Calculated properties

F_{O}-F_{O} in quartz (SiO2) [P3221] (charge -1, spin 1/2, about C1 symmetry, nucleus: O with 2 Si at 1.60 to 1.61 Å, 3.31 Å from the atom with the most spin) was studied in PBEsol on HSE06 geometries (remark: this charge is never the stable one), where its isotropic ¹⁷O hyperfine constant A_iso equals -28.4 MHz, its ¹⁷O dipolar hyperfine coupling T (A∥ = a_iso + 2T) equals -1.93 MHz, its nuclear quadrupole coupling constant of ¹⁷O equals -5.43 MHz and its atomic spin population (Voronoi partitioning) equals 0.041 electrons.

Mg on Hf's site next to a vacancy of O in monoclinic HfO2 [P21/c] (charge +1, spin 1/2, on the O site with 3 Hf at a mean 2.08 Å, about C1 symmetry, nucleus: O with 2 Hf at 2.00 to 2.10 Å and 1 Mg at 2.11 Å, 2.57 Å from the atom with the most spin) was studied in PBEsol on HSE06 geometries (remark: this charge is never the stable one), where its isotropic ¹⁷O hyperfine constant A_iso equals -14.9 MHz, its ¹⁷O dipolar hyperfine coupling T (A∥ = a_iso + 2T) equals -20.9 MHz, its nuclear quadrupole coupling constant of ¹⁷O equals 2.10 MHz and its atomic spin population (Voronoi partitioning) equals 0.135 electrons.